DFT results

Ni4GeSi3 (Pm); WC; density of electronic states g(E) within roughly 0.2 eV on either side of the Fermi level: 0.254 states/eV per atom
Ca2TiRuO6 (Fm-3m); SevenNet-0 (machine-learned potential); lowest zone-centre optic mode frequency (negative when imaginary): -208.9 cm⁻¹